First-principles data

| compound | space group | system | functional | remark | result |
|---|---|---|---|---|---|
| monoclinic ZrO2 | P21/c | Fe on Zr's site, charge -2, spin 2, about C1 symmetry, nucleus: O with 3 Zr at 2.09 to 2.21 Å and 1 Fe at 2.29 Å, 2.29 Å from the atom with the most spin | r²SCAN on HSE06 geometries | - | ¹⁷O quadrupole coupling constant 0.51 MHz; Voronoi atomic spin population ρ 0.032 electrons |
| monoclinic HfO2 | P2_1/c, No. 14 | strontium substituting for hafnium next to carbon substituting for oxygen, charge -1, spin 1/2, on the O site with 3 Hf at a mean 2.08 Å, about C1 symmetry, nucleus: O with 3 Hf at 2.04 to 2.15 Å, 2.71 Å from the atom with the most spin | r²SCAN on HSE06 geometries | the sign means little, as η is near 1 | ¹⁷O quadrupole coupling constant 0.57 MHz |
| HfZrO4 | Pc | Mg on Hf's site next to Sr on Hf's site, polar orthorhombic phase, Hf and Zr in alternate (001) planes, charge -1, spin 1/2, about C1 symmetry, nucleus: O with 1 O at 1.33 Å, 1 Mg at 2.04 Å, 1 Sr at 2.42 Å and 1 Zr at 2.50 Å, 1.33 Å from the atom with the most spin | PBEsol on HSE06 geometries | this charge is never the stable one; the sign means little, as η is near 1 | ¹⁷O quadrupole coupling constant -14.4 MHz |
| theta-Al2O3 | - | aluminum vacancy next to nitrogen substituting for oxygen, charge +3, spin 1/2, on the Al site with 4 O at a mean 1.77 Å and the O site with 3 Al at a mean 1.83 Å, about Cs symmetry, nucleus: O with 4 Al at 1.82 to 2.03 Å, 3.23 Å from the atom with the most spin | r²SCAN on HSE06 geometries | - | ¹⁷O quadrupole coupling constant -0.87 MHz; Voronoi atomic spin population ρ 0.004 electrons |